Calculated properties

Mg₆RhAg₂ (P3̄m1), (0001) face, 8.7 Å film by BEEF-vdW → work function Φ 3.26 eV
SrZnGa₂Sn (Imm2), (100) face, 8.9 Å film by hybrid DFT (HSE06) → work function Φ 3.91 eV
TiPtSe₄, point defect Nb_Ti in a sheet, 1 in 6 by vdW-DF-cx → work function Φ 4.73 eV
SrNi₂Si₂N (I4/mmm), (100) face, 7.6 Å film by hybrid DFT (HSE06) → work function Φ 3.31 eV
Zr₂PdH₂, slab cut parallel to the (100) plane, about 8 Å thick by DFT-PBEsol → work function Φ 3.96 eV
MgYAuAg (F4̄3m), (110) face, 7.3 Å film by DFT (r2SCAN) → work function Φ 3.47 eV
TiMo8 (I4/mmm), (100) surface, 9.4 Å film by r²SCAN+SOC → work function Φ 4.10 eV
Ti₂Ru₃Al (P4/mmm), (101) face, 8.6 Å film by DFT-PBEsol → work function Φ 3.67 eV
Ru₃CuAl₆ (Amm2), (010) face, 6.5 Å film by hybrid DFT (HSE06) → work function Φ 4.65 eV
CaIr₄Si₂ (P4₂/mnm), (001) face, 9.6 Å film by DFT-PBEsol → work function Φ 4.68 eV
Ir₃RhAl₄ (I4/mmm), (100) face, 4.2 Å film by r²SCAN+SOC → work function Φ 4.97 eV
Ta6WMo (I4/mmm), (100) surface, 9.1 Å film by r²SCAN+SOC → work function Φ 4.79 eV